Calculated properties

Formula; Case; Method; Remark; Vibrational frequency in the harmonic approximation [cm⁻¹]; Harmonic wavenumber after deuteration (H → D) [cm⁻¹]
OH-terminated α-cristobalite SiO2(101) with 4.9 single Si-OH groups per nm²; "band of the Hf-S stretch of SH bonded to Hf (mixed with the torsion of SH bonded to Hf; one mode per cell) at the reacting site after the step O-HfI3* + H2S → O-HfI2(SH)* + HI (earlier: HfI4 binds at O-H and loses I as HI), 1.6 nm² surface cell"; r²SCAN+rVV10; "such values missed their lab check in r2SCAN+rVV10; the product may have lower forms; less sure, as it couples to atoms that were held"; 337; 326